According to ωB97X-D3(BJ), the vapor-phase ligand metathesis of SiH2I2 with SiH(CH3)3 giving SiH3I and SiI(CH3)3 has a ΔS‡ (298 K, 1 bar, singlet path, vs. separated reactants) of -163.8 J/(mol K) and a ZPE correction to the singlet barrier height measured from the isolated reactants of 3.3 kJ/mol.